{"formula": "Y₂O₃ in its bulk form", "sg": "Ia-3", "case": "etch reaction 1/2 Y2O3(s) + 3 HCl(g) + 2 CO(g) → YCl3(CO)2(g) + 1.5 H2O(g)", "xc": "ωB97M-V//r2SCAN+rVV10", "remark": "only r2SCAN+rVV10 has a lab check's verdict", "ΔE_rxn per atom removed (overall reaction) [eV]": 0.20}
{"formula": "adsorbate-free Ir(111)", "case": "Ta atom (in Cl4Ta; bonded to 4 Cl, and to 3 Ir of the surface) of the adsorbed product of the step TaCl5 → TaCl4* + Cl*, θ = 0.98 nm⁻²", "xc": "RPBE ΔSCF on r2SCAN+rVV10 geometries", "remark": "not checked against measurements; the product may have lower forms; less sure for a transition metal in a compound", "work-function-corrected Ta 4f7/2 binding energy shift vs. Ta with 5 bonded Cl neighbours in TaCl₅ vapour (Φ of the adsorbate-free surface added) [eV]": -3.74}
{"formula": "a-InZnO (In:Zn = 2:1)", "case": "In atom (bonded to 5 O; 3.77 Å from the defect) at interstitial H (charge +1; as a hydroxyl; nearest metals Zn at 2.4 Å, In at 2.7 Å, In at 2.7 Å, Zn at 2.8 Å and In at 2.9 Å)", "xc": "r²SCAN", "remark": "not checked against measurements; a learned potential made the glass; includes a lasting rearrangement of the glass; without the cell's charged background, about 0.2 eV higher per unit of positive charge; with the core hole its sign may differ", "initial-state ΔBE(In 1s) vs. the In mean in the defect-free film [eV]": 0.47, "initial-state In 1s core-level shift (CLS) from the same atom's binding energy in the pristine structure [eV]": -0.02}
{"formula": "CH₃CH on Al/Co-terminated CoAl(110)", "xc": "rev-vdW-DF2", "remark": "this method missed its lab check", "ΔE_form (ref. CH₄(g) and H₂(g)) [eV]": 1.23}
{"formula": "HF* → F* + H* on Rh(111)", "xc": "optB88-vdW//rev-vdW-DF2", "remark": "not checked against measurements", "ΔE of reaction with adsorbates at infinite separation [eV]": -0.20}
{"formula": "gaseous IrCp(CO)", "xc": "PBE0-D3(BJ)//ωB97X-D3(BJ)", "remark": "the singlet is spin-contaminated, so the true gap may be twice this; strong spin-orbit coupling is left out", "S–T gap (E_singlet − E_triplet) [kJ mol⁻¹]": 8.6}
{"formula": "diamond cubic Si", "sg": "Fd-3m", "case": "B on Si's site next to Ga on Si's site, in its lowest form at each charge", "xc": "r²SCAN", "trace of the relaxation volume tensor for q = -1, EF at the VBM [Å³]": -13.7, "relaxation volume (charge state -1, electron reservoir at the CBM) [Å³]": -10.9, "dΔE_f/dε for (001) in-plane biaxial strain (positive in tension), q = -1, εF = 0 at the VBM [meV/%]": 105, "strain derivative of the defect formation energy for uniaxial stress along [110] (tensile strain positive), charge state -1, EF at the VBM, minimum over defect orientations [meV/%]": 29, "strain coefficient of the formation energy (tension positive) for uniaxial loading along [110] with free lateral relaxation, most positive over orientations, charge -1, Fermi level at EV [meV/%]": 69}
{"formula": "(311) twin boundary in C11b MoSi₂", "xc": "LAK + Landauer transport", "remark": "the same calculation in r2SCAN missed its lab check on pure metals' clean boundaries; sensitive to the cell, as the crystal has few channels", "specific resistance [fΩ m²]": 15.0, "mean electron reflectance [%]": 61.2, "G/A (Landauer) [×10¹⁵ S/m²]": 0.04074}